Simulation summary

[r2SCAN+rVV10 + spin-orbit coupling] Ni on N's site in free-standing monolayer h-BN (remark: the conduction band edge is a weakly bound state; such values missed their lab check): transition level ε(+1/0) measured down from the CBM = 3.65 eV, transition level ε(0/−1) measured down from the CBM = 0.74 eV
[r2SCAN+rVV10] 6-cation-layer α-Al2O3(11-20) slab (corundum, R-3c) in vacuum, indexed with a = 4.8 Å, b = 4.8 Å, c = 13.0 Å, 1 × (O → 2 F) per 36 Å² surface cell on each side (remark: not checked against measurements; the k-mesh can miss a band edge): depth of the bulk conduction band minimum below the mean vacuum level of the two faces = 1.41 eV
[r2SCAN molecular dynamics] HfO2, recoiling Hf atom, monoclinic baddeleyite structure, axes a < b < c, β = 99°, bonded to 7 O, 192-atom cell at 0 K, kicked along [1 0.27 -0.19], 39° from pointing at a bonded neighbour, on a line that passes 0.9 Å from the O atom 4.3 Å ahead: maximum kinetic energy of any atom other than the PKA at a recoil energy of 9.95 eV = 0.6 eV, maximum kinetic energy of any atom other than the PKA at a recoil energy of 14.3 eV = 0.8 eV, maximum kinetic energy of any atom other than the PKA at a recoil energy of 17.2 eV = 0.9 eV, maximum kinetic energy of any atom other than the PKA at a recoil energy of 20.6 eV = 1.2 eV, maximum kinetic energy of any atom other than the PKA at a recoil energy of 24.8 eV = 1.4 eV, maximum kinetic energy of any atom other than the PKA at a recoil energy of 29.7 eV = 1.8 eV
[r2SCAN] Al at the symmetric Σ3 (111)[1-10] tilt GB in body-centered cubic Mo, occupying Mo lattice sites, 1.45 solutes per nm²: minimum Al-Mo internuclear distance = 2.80 Å, net Bader charge of the Al solute atom = 0.89 e, normal expansion relative to the clean grain boundary = 0.00 Å